{"formula": "Hg2MgBe2Se3Te2", "sg": "Cm", "xc": "rSCAN", "electron effective mass [m₀]": 0.13}
{"formula": "AgFeZr₄", "sg": "P4/mcc, No. 124", "case": "(101)-oriented surface, 8.4 Å thick", "xc": "TASK", "density of states N(E) averaged over approximately E_F ± 0.2 eV [states/eV per atom]": 0.889}